DFT results

Q: What does HSE06 + spin-orbit coupling give for p-type carriers in V2MoO8 in C2/m, no. 12?
A: The Seebeck coefficient α for a doping density of 1e+18/cm³ at 300 K is 700 μV K⁻¹, the Seebeck coefficient α for a doping density of 1e+19/cm³ at 300 K is 502 μV K⁻¹, the Seebeck coefficient α for a doping density of 1e+20/cm³ at 300 K is 306 μV K⁻¹ and the Seebeck coefficient α for a doping density of 1e+21/cm³ at 300 K is 130 μV K⁻¹.

Task: estimate the HSE06 + spin-orbit coupling result for p-type carriers in BaSn2IF5 in Pmma, no. 51.
Answer: Seebeck coefficient α for a doping density of 1e+21/cm³ at 300 K 17 μV K⁻¹

Q: What does HSE06 + spin-orbit coupling give for electrons in Bi3AsS6 in P21/m?
A: The Seebeck coefficient α for a doping density of 1e+21/cm³ at 300 K is -17 μV K⁻¹.

Q: What does HSE06 + spin-orbit coupling give for negative charge carriers (e⁻) in LaMgB3O7 in Cmme, no. 67?
A: The Seebeck coefficient α for a doping density of 1e+18/cm³ at 300 K is -664 μV K⁻¹, the Seebeck coefficient α for a doping density of 1e+19/cm³ at 300 K is -466 μV K⁻¹, the Seebeck coefficient α for a doping density of 1e+20/cm³ at 300 K is -271 μV K⁻¹ and the Seebeck coefficient α for a doping density of 1e+21/cm³ at 300 K is -102 μV K⁻¹.

Q: What does HSE06 + spin-orbit coupling give for p-type carriers in MgZn4Te5 in P3m1, no. 156?
A: The Seebeck coefficient α for a doping density of 1e+18/cm³ at 300 K is 360 μV K⁻¹, the Seebeck coefficient α for a doping density of 1e+19/cm³ at 300 K is 180 μV K⁻¹, the Seebeck coefficient α for a doping density of 1e+20/cm³ at 300 K is 105 μV K⁻¹ and the Seebeck coefficient α for a doping density of 1e+21/cm³ at 300 K is 28 μV K⁻¹.

Q: What does r2SCAN + spin-orbit coupling give for p-type carriers in BaCu4As2 in R-3m, no. 166 (remark: The undoped crystal's own electrons and holes change the coefficient by 10 μV/K or more up to 10²¹ per cm³ at 300 K, up to 10²¹ at 600 K and up to 10²¹ at 900 K, and the second set's often at heavier doping and lower temperature too. Those values, of which some even have their sign reversed, hang on the overlap, and on giving electrons and holes the same relaxation time. r2SCAN can close a real gap)?
A: The Seebeck coefficient α for a doping density of 1e+21/cm³ at 300 K is 4 μV K⁻¹.

Task: estimate the r2SCAN + spin-orbit coupling result for p-type carriers in zinc monosulfide (ZnS) in P3m1, no. 156.
Answer: Seebeck coefficient α for a doping density of 1e+18/cm³ at 300 K 565 μV K⁻¹, Seebeck coefficient α for a doping density of 1e+19/cm³ at 300 K 369 μV K⁻¹, Seebeck coefficient α for a doping density of 1e+20/cm³ at 300 K 191 μV K⁻¹ and Seebeck coefficient α for a doping density of 1e+21/cm³ at 300 K 65 μV K⁻¹

Q: What does HSE06 + spin-orbit coupling give for p-type carriers in La3Ge3Cl2 in C2/m, no. 12?
A: The Seebeck coefficient α for a doping density of 1e+18/cm³ at 300 K is -7 μV K⁻¹ and the Seebeck coefficient α for a doping density of 1e+19/cm³ at 300 K is -7 μV K⁻¹.

Task: estimate the HSE06 + spin-orbit coupling result for negative charge carriers (e⁻) in Bi2TeI in R-3m, no. 166.
Answer: Seebeck coefficient α for a doping density of 1e+18/cm³ at 300 K 9 μV K⁻¹ and Seebeck coefficient α for a doping density of 1e+19/cm³ at 300 K 4 μV K⁻¹

Task: estimate the HSE06 + spin-orbit coupling result for p-type carriers in NiGeS3 in C2/m, no. 12.
Answer: Seebeck coefficient α for a doping density of 1e+18/cm³ at 300 K 594 μV K⁻¹, Seebeck coefficient α for a doping density of 1e+19/cm³ at 300 K 396 μV K⁻¹, Seebeck coefficient α for a doping density of 1e+20/cm³ at 300 K 204 μV K⁻¹ and Seebeck coefficient α for a doping density of 1e+21/cm³ at 300 K 44 μV K⁻¹

Q: What does HSE06 + spin-orbit coupling give for p-type carriers in Ag2Ta4O11 in R-3c, no. 167?
A: The Seebeck coefficient α for a doping density of 1e+21/cm³ at 300 K is 146 μV K⁻¹.

Task: estimate the r2SCAN + spin-orbit coupling result for p-type carriers in Bi4Se5S in C2/m, no. 12 (remark: The undoped crystal's own electrons and holes change the coefficient by 10 μV/K or more up to 10²⁰ per cm³ at 300 K, up to 10²¹ at 600 K and up to 10²¹ at 900 K, and the second set's often at heavier doping and lower temperature too. Those values, of which some even have their sign reversed, hang on the overlap, and on giving electrons and holes the same relaxation time. r2SCAN can close a real gap. HSE06 gives these bands a gap of 0.07 eV).
Answer: Seebeck coefficient α for a doping density of 1e+19/cm³ at 300 K -7 μV K⁻¹

Task: estimate the r2SCAN + spin-orbit coupling result for p-type carriers in ε-gallium monoselenide.
Answer: Seebeck coefficient α for a doping density of 1e+21/cm³ at 300 K 27 μV K⁻¹

Q: What does HSE06 + spin-orbit coupling give for negative charge carriers (e⁻) in zinc diselenite (ZnSe2O5) in Pbcn, no. 60?
A: The Seebeck coefficient α for a doping density of 1e+21/cm³ at 300 K is -35 μV K⁻¹.

Q: What does HSE06 + spin-orbit coupling give for p-type carriers in full-Heusler Fe2NbAl in Fm-3m, no. 225?
A: The Seebeck coefficient α for a doping density of 1e+18/cm³ at 300 K is 430 μV K⁻¹, the Seebeck coefficient α for a doping density of 1e+19/cm³ at 300 K is 240 μV K⁻¹, the Seebeck coefficient α for a doping density of 1e+20/cm³ at 300 K is 100 μV K⁻¹ and the Seebeck coefficient α for a doping density of 1e+21/cm³ at 300 K is 40 μV K⁻¹.

Task: estimate the HSE06 + spin-orbit coupling result for p-type carriers in BaBi2O6 in Fddd, no. 70.
Answer: Seebeck coefficient α for a doping density of 1e+18/cm³ at 300 K 611 μV K⁻¹, Seebeck coefficient α for a doping density of 1e+19/cm³ at 300 K 413 μV K⁻¹, Seebeck coefficient α for a doping density of 1e+20/cm³ at 300 K 225 μV K⁻¹ and Seebeck coefficient α for a doping density of 1e+21/cm³ at 300 K 102 μV K⁻¹

Q: What does HSE06 + spin-orbit coupling give for p-type carriers in Ba(OH)Br·2H2O in P4/nmm, no. 129?
A: The Seebeck coefficient α for a doping density of 1e+18/cm³ at 300 K is 643 μV K⁻¹, the Seebeck coefficient α for a doping density of 1e+19/cm³ at 300 K is 446 μV K⁻¹, the Seebeck coefficient α for a doping density of 1e+20/cm³ at 300 K is 260 μV K⁻¹ and the Seebeck coefficient α for a doping density of 1e+21/cm³ at 300 K is 121 μV K⁻¹.

Q: What does HSE06 + spin-orbit coupling give for electrons in MgP2 in P43212?
A: The Seebeck coefficient α for a doping density of 1e+18/cm³ at 300 K is -527 μV K⁻¹, the Seebeck coefficient α for a doping density of 1e+19/cm³ at 300 K is -329 μV K⁻¹, the Seebeck coefficient α for a doping density of 1e+20/cm³ at 300 K is -141 μV K⁻¹ and the Seebeck coefficient α for a doping density of 1e+21/cm³ at 300 K is -37 μV K⁻¹.

Q: What does HSE06 + spin-orbit coupling give for negative charge carriers (e⁻) in AlSnSe in R-3m, no. 166?
A: The Seebeck coefficient α for a doping density of 1e+18/cm³ at 300 K is -11 μV K⁻¹, the Seebeck coefficient α for a doping density of 1e+19/cm³ at 300 K is -14 μV K⁻¹ and the Seebeck coefficient α for a doping density of 1e+20/cm³ at 300 K is -32 μV K⁻¹.

Task: estimate the HSE06 + spin-orbit coupling result for p-type carriers in Mo2TeSe2S in P3m1, no. 156.
Answer: Seebeck coefficient α for a doping density of 1e+18/cm³ at 300 K 19 μV K⁻¹ and Seebeck coefficient α for a doping density of 1e+19/cm³ at 300 K 19 μV K⁻¹

Q: What does HSE06 + spin-orbit coupling give for holes in La2CoAlO6 in R-3?
A: The Seebeck coefficient α for a doping density of 1e+18/cm³ at 300 K is 792 μV K⁻¹, the Seebeck coefficient α for a doping density of 1e+19/cm³ at 300 K is 593 μV K⁻¹, the Seebeck coefficient α for a doping density of 1e+20/cm³ at 300 K is 396 μV K⁻¹ and the Seebeck coefficient α for a doping density of 1e+21/cm³ at 300 K is 203 μV K⁻¹.

Task: estimate the r2SCAN + spin-orbit coupling result for p-type carriers in AlPSe4 in P-42c, no. 112.
Answer: Seebeck coefficient α for a doping density of 1e+21/cm³ at 300 K 61 μV K⁻¹

Task: estimate the r2SCAN + spin-orbit coupling result for holes in BaMg2Pb2 in P4/nmm (remark: The undoped crystal's own electrons and holes change the coefficient by 10 μV/K or more up to 10²¹ per cm³ at 300 K, up to 10²¹ at 600 K and up to 10²¹ at 900 K, and the second set's often at heavier doping and lower temperature too. Those values, of which some even have their sign reversed, hang on the overlap, and on giving electrons and holes the same relaxation time. r2SCAN can close a real gap. HSE06 gives these bands no gap).
Answer: Seebeck coefficient α for a doping density of 1e+19/cm³ at 300 K -19 μV K⁻¹

Q: What does HSE06 + spin-orbit coupling give for negative charge carriers (e⁻) in α-trilithium borate?
A: The Seebeck coefficient α for a doping density of 1e+21/cm³ at 300 K is -23 μV K⁻¹.

Q: What does r2SCAN + spin-orbit coupling give for holes in ZrAs2 in Pnma (remark: The undoped crystal's own electrons and holes change the coefficient by 10 μV/K or more up to 10²⁰ per cm³ at 300 K, up to 10²¹ at 600 K and up to 10²¹ at 900 K, and the second set's often at heavier doping and lower temperature too. Those values, of which some even have their sign reversed, hang on the overlap, and on giving electrons and holes the same relaxation time. r2SCAN can close a real gap. HSE06 gives these bands no gap)?
A: The Seebeck coefficient α for a doping density of 1e+19/cm³ at 300 K is -12 μV K⁻¹.

Task: estimate the HSE06 + spin-orbit coupling result for negative charge carriers (e⁻) in zirconium silicon telluride (ZrSiTe) in P4/nmm, no. 129.
Answer: Seebeck coefficient α for a doping density of 1e+21/cm³ at 300 K -2 μV K⁻¹

Task: estimate the r2SCAN + spin-orbit coupling result for holes in Sn5Se7 in C2/m (remark: The undoped crystal's own electrons and holes change the coefficient by 10 μV/K or more up to 10²⁰ per cm³ at 300 K, up to 10²¹ at 600 K and up to 10²¹ at 900 K, and the second set's often at heavier doping and lower temperature too. Those values, of which some even have their sign reversed, hang on the overlap, and on giving electrons and holes the same relaxation time. r2SCAN can close a real gap. HSE06 gives these bands no gap).
Answer: Seebeck coefficient α for a doping density of 1e+19/cm³ at 300 K -5 μV K⁻¹ and Seebeck coefficient α for a doping density of 1e+21/cm³ at 300 K 17 μV K⁻¹

Q: What does r2SCAN + spin-orbit coupling give for holes in BiAsSe3 in P21/m (remark: The undoped crystal's own electrons and holes change the coefficient by 10 μV/K or more up to 10¹⁸ per cm³ at 300 K, up to 10¹⁹ at 600 K and up to 10²⁰ at 900 K, and the second set's often at heavier doping and lower temperature too. Those values hang on the gap, and on giving electrons and holes the same relaxation time. r2SCAN usually makes a gap too narrow. HSE06 gives these bands a gap of 0.30 eV)?
A: The Seebeck coefficient α for a doping density of 1e+21/cm³ at 300 K is 38 μV K⁻¹.

Task: estimate the HSE06 + spin-orbit coupling result for p-type carriers in LiLa4CuO8 in Cmmm, no. 65.
Answer: Seebeck coefficient α for a doping density of 1e+18/cm³ at 300 K 668 μV K⁻¹, Seebeck coefficient α for a doping density of 1e+19/cm³ at 300 K 470 μV K⁻¹, Seebeck coefficient α for a doping density of 1e+20/cm³ at 300 K 274 μV K⁻¹ and Seebeck coefficient α for a doping density of 1e+21/cm³ at 300 K 101 μV K⁻¹

Q: What does r2SCAN + spin-orbit coupling give for negative charge carriers (e⁻) in LaAuSb2 in P4/nmm, no. 129 (remark: The undoped crystal's own electrons and holes change the coefficient by 10 μV/K or more up to 10²¹ per cm³ at 300 K, up to 10²¹ at 600 K and up to 10²¹ at 900 K, and the second set's often at heavier doping and lower temperature too. Those values hang on the overlap, and on giving electrons and holes the same relaxation time. r2SCAN can close a real gap. HSE06 gives these bands no gap)?
A: The Seebeck coefficient α for a doping density of 1e+18/cm³ at 300 K is -12 μV K⁻¹, the Seebeck coefficient α for a doping density of 1e+19/cm³ at 300 K is -12 μV K⁻¹, the Seebeck coefficient α for a doping density of 1e+20/cm³ at 300 K is -11 μV K⁻¹ and the Seebeck coefficient α for a doping density of 1e+21/cm³ at 300 K is -1 μV K⁻¹.

Q: What does HSE06 + spin-orbit coupling give for p-type carriers in LuYO2(O2) in Cm, no. 8?
A: The Seebeck coefficient α for a doping density of 1e+18/cm³ at 300 K is 661 μV K⁻¹, the Seebeck coefficient α for a doping density of 1e+19/cm³ at 300 K is 463 μV K⁻¹, the Seebeck coefficient α for a doping density of 1e+20/cm³ at 300 K is 268 μV K⁻¹ and the Seebeck coefficient α for a doping density of 1e+21/cm³ at 300 K is 116 μV K⁻¹.

Task: estimate the HSE06 + spin-orbit coupling result for p-type carriers in kyawthuite (bismuth antimonate).
Answer: Seebeck coefficient α for a doping density of 1e+18/cm³ at 300 K 772 μV K⁻¹, Seebeck coefficient α for a doping density of 1e+19/cm³ at 300 K 573 μV K⁻¹, Seebeck coefficient α for a doping density of 1e+20/cm³ at 300 K 375 μV K⁻¹ and Seebeck coefficient α for a doping density of 1e+21/cm³ at 300 K 179 μV K⁻¹